compound & case & functional & ZPE correction to the adsorption energy of the unreacted adsorbed state [eV] & ZPE correction to the reaction energy, separated reactants → separated products [eV] \\
\hline
otherwise H-covered Si(111) & reaction B2H6(g) → BH3* + BH3(g) (dissociative adsorption) at two neighbouring top atoms (bare Si and bare Si), 1.15 nm² cell & r2SCAN+rVV10 & 0.00 & -0.23 \\